Crystal & System & Method & Remark & Result \\
\hline
aqueous reaction of OH⁻ and N(CH$_3$)$_4$⁺ with Si(NH$_2$)$_3$-NHSiH$_3$ (a model cluster for Si3N4) that breaks the Si–N bond & with 3 extra water molecules treated explicitly, 1 mol L⁻¹ preassembled etchant, via an associative pathway & ωB97M-V/C-PCM//B3LYP-D4 & this method missed its lab check; the change with temperature is unreliable; ωB97M-V's Si-N barriers are far below those from measured etch rates & log10 of the reaction rate per bond in 1/s from the Eyring equation at 80 °C with the preassociated etchant complex at 1 M -0.8 \\
HF$_2$⁻ attack on GeH$_2$(SiH$_3$)–H (molecular model of SiGe) in water with rupture of the Ge–H bond & microsolvated by 3 additional H2O, c(etchant) = 1 mol/L, direct path without an adduct & ωB97M-V/C-PCM//B3LYP-D4 & this method missed its lab check; the change with temperature is unreliable; ωB97M-V's barriers for Ge and SiGe are far above those from measured etch rates & log₁₀(k$_{TST}$/s⁻¹) per bond (80 °C, [etchant] = 1 M) -8.1 \\
the aqueous cleavage of the Ge-O bond of GeCl2(OH)-OGeH3 (a cluster model of GeO2) by H2O2 (keeping its O-O bond) & 3 further explicit waters, etchant at 1 mol/L, associative path & r²SCAN-D4/SMD//B3LYP-D4 & this method missed its lab check; the change with temperature is unreliable & log₁₀(k$_{TST}$/s⁻¹) per bond (80 °C, [etchant] = 1 M) 4.0 \\
aqueous cleavage of the Hf-O bond of HfF3-OSi(OH)3 (a cluster model of a silicate of Hf) by water & microsolvated by 3 additional waters, hydrolysis in pure water & ωB97M-V/C-PCM//B3LYP-D4 & this method missed its lab check; the change with temperature is unreliable; rough, as its top isn't a saddle; the metal has fewer neighbors than in many solids, so may react far more easily than its film; the metal may hold too few waters; ωB97M-V's barriers on metals are below measured ones; forms with a further bridge, which can be much lower, were left out & log₁₀(k$_{TST}$/s⁻¹) per bond (pure H₂O, 80 °C) -1.6; log₁₀(k$_{TST}$/s⁻¹) per bond (pure H₂O, 160 °C) 1.2 \\
H$_3$O⁺-mediated hydrolysis of the Si–C bond of the SiC or SiCO model cluster Si(OH)$_3$-CH$_2$SiH$_3$ in water & no further explicit waters, etchant at 1 mol/L, direct path with no adduct & LC-ωPBE-D3(BJ)/SMD//B3LYP-D4 & this method missed its lab check; the change with temperature is unreliable; with so few waters the separated reactants lie too high, so the etchant seems too reactive & log₁₀(k$_{TST}$/s⁻¹) per bond (80 °C, [etchant] = 1 M) -5.3; log₁₀(k$_{TST}$/s⁻¹) per bond (160 °C, [etchant] = 1 M) -2.9 \\
Si–O bond cleavage in the silicon cluster model SiH(SiH$_3$)$_2$-OH by HF in aqueous solution & plus 3 explicit H2O, etchant conc. 1 M, proceeding associatively & ωB97M-V/C-PCM//B3LYP-D4 & this method missed its lab check; the change with temperature is unreliable & log₁₀(k$_{TST}$/s⁻¹) per bond (80 °C, [etchant] = 1 M) 1.3 \\
aqueous-phase Ga–O bond scission by HF + H$_3$O⁺ in the Ga$_2$O$_3$ model cluster Ga(OH)F(H$_2$O)-OGa(OH)$_2$(H$_2$O) & via initial addition of the incoming ligand to the metal, 1 M etchant as a preformed complex, 3 added explicit waters & r²SCAN-D4/SMD//B3LYP-D4 & this method missed its lab check; the change with temperature is unreliable; the metal has fewer neighbors than in many solids, so may react far more easily than its film; the metal may hold too few waters; ωB97M-V's barriers on metals are below measured ones; forms with a further bridge, which can be much lower, were left out & log10 of the reaction rate per bond in 1/s from the Eyring equation at 80 °C with the preassociated etchant complex at 1 M 7.1 \\
the aqueous cleavage of the Si-Si bond of Si(OH)3-SiH3 (a cluster model of silicon) by OH⁻ & no further explicit waters, etchant at 1 mol/L, associative path & ωB97M-V/C-PCM//B3LYP-D4 & this method missed its lab check; the change with temperature is unreliable; with so few waters the separated reactants lie too high, so the etchant seems too reactive & log₁₀(k$_{TST}$/s⁻¹) per bond (80 °C, [etchant] = 1 M) 5.3 \\
the aqueous cleavage of the Si-C bond of Si(OH)2F-CH2SiH3 (a cluster model of SiC or SiCO) by acid hydrolysis with H3O⁺ & 3 further explicit waters, etchant at 1 mol/L, direct path with no adduct & PBE0-D3(BJ)/SMD//B3LYP-D4 & this method missed its lab check; the change with temperature is unreliable; probably too high, as the hydronium must stay beside the bond & log₁₀(k$_{TST}$/s⁻¹) per bond (80 °C, [etchant] = 1 M) -13.6; log₁₀(k$_{TST}$/s⁻¹) per bond (160 °C, [etchant] = 1 M) -10.4 \\
the aqueous cleavage of the Ge-H bond of GeH(GeH3)2-H (a cluster model of germanium) by HF & 2 further explicit waters, etchant at 1 mol/L, direct path with no adduct & PBE0-D3(BJ)/SMD//B3LYP-D4 & this method missed its lab check; the change with temperature is unreliable; ωB97M-V's barriers for Ge and SiGe are far above those from measured etch rates & log₁₀(k$_{TST}$/s⁻¹) per bond (80 °C, [etchant] = 1 M) -10.3 \\
aqueous-phase scission of the silicon–oxygen bond in Si(OH)$_3$-OSi(OH)$_3$ (a molecular model for SiO$_2$) by H$_3$PO$_4$ & plus 3 explicit H2O, etchant conc. 1 M, proceeding associatively & ωB97M-V/C-PCM//B3LYP-D4 & this method missed its lab check; the change with temperature is unreliable & log₁₀(k$_{TST}$/s⁻¹) per bond (80 °C, [etchant] = 1 M) 0.8; log₁₀(k$_{TST}$/s⁻¹) per bond (160 °C, [etchant] = 1 M) 0.9 \\
reaction in which HF$_2$⁻ cleaves the Ti–N bond of Ti(OH)$_3$-NHTi(OH)$_3$, a model fragment of an oxidised titanium nitride surface, in an aqueous medium & 3 additional explicit water molecules, 1 M etchant, pathway in which the metal first binds the incoming group & PBE0-D3(BJ)/SMD//B3LYP-D4 & this method missed its lab check; the change with temperature is unreliable; the metal has fewer neighbors than in many solids, so may react far more easily than its film; the metal may hold too few waters; ωB97M-V's barriers on metals are below measured ones; forms with a further bridge, which can be much lower, were left out & log₁₀(k$_{TST}$/s⁻¹) per bond (80 °C, [etchant] = 1 M) 8.2 \\
the aqueous cleavage of the Si-O bond of SiH(SiH3)2-OH (a cluster model of silicon) by F⁻ & 3 further explicit waters, etchant at 1 mol/L, associative path & PBE0-D3(BJ)/SMD//B3LYP-D4 & this method missed its lab check; the change with temperature is unreliable & log₁₀(k$_{TST}$/s⁻¹) per bond (80 °C, [etchant] = 1 M) -1.3 \\
attack of H$_3$PO$_4$(aq) that breaks the Si–N bond of Si(NHSiH$_3$)$_2$(OH)-NHSiH$_3$ (a cluster representing silicon nitride) & plus 3 explicit H2O, etchant conc. 1 M, proceeding associatively & PBE0-D3(BJ)/SMD//B3LYP-D4 & this method missed its lab check; the change with temperature is unreliable; the vibrations don't confirm a saddle; ωB97M-V's Si-N barriers are far below those from measured etch rates & log₁₀(k$_{TST}$/s⁻¹) per bond (80 °C, [etchant] = 1 M) 4.9; log₁₀(k$_{TST}$/s⁻¹) per bond (160 °C, [etchant] = 1 M) 4.3 \\
aqueous-phase scission of the germanium–tellurium bond in GeH$_2$(OH)-TeGeH$_3$ (a molecular model for GeTe) by HBr & extra explicit H2O: 3, etchant: 1 mol/L, preassociated, pathway: direct, no adduct & r²SCAN-D4/SMD//B3LYP-D4 & this method missed its lab check; the change with temperature is unreliable; the vibrations don't confirm a saddle & log10 of the reaction rate per bond in 1/s from the Eyring equation at 80 °C with the preassociated etchant complex at 1 M 2.0 \\
the aqueous cleavage of the Ge-Ge bond of GeH2(GeH3)-GeH3 (a cluster model of germanium) by water (helped by HF) & 3 further explicit waters, etchant at 1 mol/L, direct path with no adduct & PBE0-D3(BJ)/SMD//B3LYP-D4 & this method missed its lab check; the change with temperature is unreliable; ωB97M-V's barriers for Ge and SiGe are far above those from measured etch rates & log₁₀(k$_{TST}$/s⁻¹) per bond (80 °C, [etchant] = 1 M) -13.6 \\